formula  system  functional  remark  result
gaseous InMe(OSiMe3)⁺  singlet, cation of: methyl(trimethylsiloxo)indium  ωB97X-D3(BJ)  -  zero point energy (ZPE) 4.137 eV
gaseous PH2(NEt2)⁺  doublet, cation of: (diethylamino)phosphine  ωB97X-D3(BJ)  -  zero point energy (ZPE) 4.310 eV
gaseous Zr(OtBu)⁻  triplet, anion of: (tert-butoxo)zirconium  ωB97X-D3(BJ)  -  zero point energy (ZPE) 3.397 eV
gaseous Co(SiCl3)⁺  quartet, rearranged, cation of: (trichlorosilyl)cobalt  ωB97X-D3(BJ)  a ground state's spin is unsure  zero point energy (ZPE) 0.172 eV; lowest harmonic vibrational frequency 72 cm-1; highest normal-mode frequency (harmonic) 682 cm-1
gaseous Zn(O2CH)2⁻  doublet, rearranged, anion of: bis(formato)zinc  ωB97X-D3(BJ)  -  zero point energy (ZPE) 1.237 eV
gaseous TiF4(thf)  name: tetrafluoro(tetrahydrofuran)titanium  ωB97X-D3(BJ)  -  zero point energy (ZPE) 3.536 eV
gaseous TaO(OMe)2  name: dimethoxooxotantalum  ωB97X-D3(BJ)  -  zero point energy (ZPE) 2.351 eV
gaseous AlCl2(SMe)⁺  doublet, cation of: dichloro(methanethiolato)aluminium  ωB97X-D3(BJ)  -  zero point energy (ZPE) 1.139 eV; lowest harmonic vibrational frequency 20 cm-1; highest normal-mode frequency (harmonic) 3204 cm-1
gaseous TaF5(NH3)⁺  doublet, in loosely held pieces, cation of: amminepentafluorotantalum  ωB97X-D3(BJ)  -  zero point energy (ZPE) 1.236 eV
gaseous IrOF2⁻  triplet, anion of: difluorooxoiridium  ωB97X-D3(BJ)  -  zero point energy (ZPE) 0.163 eV
gaseous WBr2  name: tungsten dibromide  ωB97X-D3(BJ)  -  zero point energy (ZPE) 0.036 eV
gaseous Ru(CO)2  name: dicarbonylruthenium  ωB97X-D3(BJ)  -  zero point energy (ZPE) 0.453 eV; lowest harmonic vibrational frequency 113 cm-1; highest normal-mode frequency (harmonic) 2116 cm-1
gaseous c-C5F8⁺  doublet, cation of: octafluorocyclopentene  ωB97X-D3(BJ)  -  zero point energy (ZPE) 1.480 eV
gaseous Fe(CO)4(NCMe)⁻  doublet, in loosely held pieces, anion of: (acetonitrile)tetracarbonyliron  ωB97X-D3(BJ)  -  zero point energy (ZPE) 2.147 eV
gaseous CF2ICF2I⁻  doublet, in loosely held pieces, anion of: tetrafluoro-1,2-diiodoethane  ωB97X-D3(BJ)  -  zero point energy (ZPE) 0.615 eV; highest normal-mode frequency (harmonic) 1958 cm-1
gaseous BCl(OEt)⁺  singlet, cation of: chloro(ethoxo)boron  ωB97X-D3(BJ)  -  zero point energy (ZPE) 2.071 eV
gaseous AlMe(nBu)⁺  singlet, cation of: butyl(methyl)aluminium  ωB97X-D3(BJ)  -  zero point energy (ZPE) 4.330 eV
gaseous Sn(hmds)⁻  triplet, anion of: (bis(trimethylsilyl)amido)tin  ωB97X-D3(BJ)  -  zero point energy (ZPE) 6.219 eV
gaseous NiO(OH)  name: hydroxooxonickel  ωB97X-D3(BJ)  -  zero point energy (ZPE) 0.383 eV
gaseous MnCl(CO)5  name: pentacarbonylchloromanganese  ωB97X-D3(BJ)  -  zero point energy (ZPE) 1.217 eV
gaseous InMe3(OH2)⁺  doublet, cation of: aquatrimethylindium  ωB97X-D3(BJ)  -  zero point energy (ZPE) 3.516 eV
gaseous ScCl2Br  name: bromodichloroscandium  ωB97X-D3(BJ)  -  zero point energy (ZPE) 0.092 eV
gaseous HfH3(SH)⁻  doublet, anion of: trihydrido(sulfanyl)hafnium  ωB97X-D3(BJ)  -  zero point energy (ZPE) 0.627 eV; lowest harmonic vibrational frequency 224 cm-1; highest normal-mode frequency (harmonic) 2571 cm-1
gaseous GaMe2(CH2SiMe3)⁺  doublet, cation of: dimethyl(trimethylsilylmethyl)gallium  ωB97X-D3(BJ)  -  zero point energy (ZPE) 5.704 eV